Within r2SCAN with spin–orbit coupling, Ta5MnRu6 (space group Immm) is found to have an orbital magnetic moment of manganese with spins along c of 0.019 μB and a Mn orbital moment for magnetization along the a axis of 0.020 μB.